Simulation summary

M'-type YTaO4, relaxed from the Pc structure | r2SCAN meta-GGA | ΔE relative to P2/c 0.00 meV/atom
ilmenite-type ZnSnO3 (space group R-3) | DFT (PBE) | ΔE relative to P2/c -124.8 meV/atom